DFT results

HSE06+D3 gives C10H4N2S2 (P-1) (-1% biaxial strain in the (010) plane) a largest N–ligand distance in the first coordination shell of 1.158 Å.
r2SCAN meta-GGA predicts that Ba2AuN (Cmcm, no. 63) (+1% biaxial strain parallel to (001)) has a largest N–ligand distance in the first coordination shell of 2.838 Å and a lattice strain perpendicular to the (001) planes of -1.044 %.